First-principles data

Q: What does r²SCAN give for SrMg₆Zn₆ in Immm?
A: The free-carrier plasma frequency is 5.3 eV, the vF,rms is 0.79 ×10⁶ m/s, the N(EF) for both spins is 0.33 per eV per atom, the electron–phonon coupling constant λ is 0.33, the transport electron-phonon coupling constant is 0.33 and the energy below which phonons contribute 50% of the transport coupling constant λtr is 13 meV.

Q: What does r²SCAN give for Ti₈C₅ in R3̄m?
A: The free-carrier plasma frequency is 1.9 eV, the vF,rms is 0.24 ×10⁶ m/s, the ω_log is 39 meV, the Allen–Dynes root-mean-square phonon frequency ω2 is 48 meV, the EPC constant λ × second moment of the phonon energy ⟨ω²⟩ is 400 meV² and the energy below which phonons contribute 50% of the EPC constant λ is 36 meV.

Q: What does r²SCAN give for ScZr2Ru4Ga in R-3m?
A: The free-carrier plasma frequency is 4.1 eV, the vF,rms is 0.47 ×10⁶ m/s, the N(EF) for both spins is 0.46 per eV per atom, the electron–phonon coupling constant λ is 0.23, the transport electron-phonon coupling constant is 0.22 and the energy below which phonons contribute 50% of the transport coupling constant λtr is 18 meV.

Task: estimate the PBEsol+SOC result for Sr2Ir in Fm-3m.
Answer: free-carrier plasma frequency 3.4 eV, vF,rms 0.35 ×10⁶ m/s, N(EF) for both spins 1.08 per eV per atom, electron–phonon coupling constant λ 0.39, transport electron-phonon coupling constant 0.37 and energy below which phonons contribute 50% of the transport coupling constant λtr 7.3 meV

Q: What does r²SCAN give for Sc₅Ni₄Ga in P4/mmm?
A: The free-carrier plasma frequency is 5.2 eV, the vF,rms is 0.52 ×10⁶ m/s, the ω_log is 13 meV, the Allen–Dynes root-mean-square phonon frequency ω2 is 17 meV, the EPC constant λ × second moment of the phonon energy ⟨ω²⟩ is 100 meV² and the energy below which phonons contribute 50% of the EPC constant λ is 12 meV.

Task: estimate the r²SCAN result for LaRu₂Ge₂ in I4/mmm.
Answer: free-carrier plasma frequency 4.0 eV, vF,rms 0.55 ×10⁶ m/s, N(EF) for both spins 0.37 per eV per atom, electron–phonon coupling constant λ 0.25, transport electron-phonon coupling constant 0.27 and energy below which phonons contribute 50% of the transport coupling constant λtr 13 meV

Q: What does r²SCAN give for B2 MgAu in Pm3̄m?
A: The free-carrier plasma frequency is 9.0 eV, the vF,rms is 1.43 ×10⁶ m/s, the N(EF) for both spins is 0.26 per eV per atom, the electron–phonon coupling constant λ is 0.39, the transport electron-phonon coupling constant is 0.43 and the energy below which phonons contribute 50% of the transport coupling constant λtr is 6.7 meV.

Q: What does r²SCAN give for YPdGa in Pnma?
A: The free-carrier plasma frequency is 3.8 eV, the vF,rms is 0.45 ×10⁶ m/s, the N(EF) for both spins is 0.54 per eV per atom, the electron–phonon coupling constant λ is 0.52, the transport electron-phonon coupling constant is 0.53 and the energy below which phonons contribute 50% of the transport coupling constant λtr is 11 meV.

Q: What does r²SCAN give for Pd₁₅P₂ in R3̄?
A: The free-carrier plasma frequency is 3.0 eV, the vF,rms is 0.40 ×10⁶ m/s, the N(EF) for both spins is 0.33 per eV per atom, the electron–phonon coupling constant λ is 0.15, the transport electron-phonon coupling constant is 0.15 and the energy below which phonons contribute 50% of the transport coupling constant λtr is 11 meV.

Task: estimate the r²SCAN result for Cu7Ag in Fm-3m.
Answer: free-carrier plasma frequency 8.7 eV, vF,rms 1.12 ×10⁶ m/s, ω_log 17 meV, Allen–Dynes root-mean-square phonon frequency ω2 19 meV, EPC constant λ × second moment of the phonon energy ⟨ω²⟩ 50 meV² and energy below which phonons contribute 50% of the EPC constant λ 17 meV

Q: What does r²SCAN give for PrMg₃ in Fm3̄m?
A: The free-carrier plasma frequency is 4.3 eV, the vF,rms is 0.64 ×10⁶ m/s, the N(EF) for both spins is 0.45 per eV per atom, the electron–phonon coupling constant λ is 0.31, the transport electron-phonon coupling constant is 0.33 and the energy below which phonons contribute 50% of the transport coupling constant λtr is 9.0 meV.

Task: estimate the r²SCAN result for ZrRh4Zn2Al in P4/mmm.
Answer: plasma energy ħω_p along a 3.9 eV and plasma frequency ωp along c 4.2 eV